ωB97M-V//ωB97X-D3(BJ) predicts that the oxidative addition reaction IrCl(CO)3 + CH3OH → IrH(CH3O)Cl(CO)3 in the gas phase (remark: this method missed its lab check on activation energies) has an activation enthalpy at 298 K relative to the separated reactants on the singlet surface of 164.2 kJ/mol.
PW6B95-D3(BJ)//ωB97X-D3(BJ) predicts that the gas-phase addition MoO2Cl2 + H2S → MoO(OH)(SH)Cl2 (remark: not checked against measurements) has an activation enthalpy at 298 K relative to the separated reactants on the singlet surface of 82.0 kJ/mol.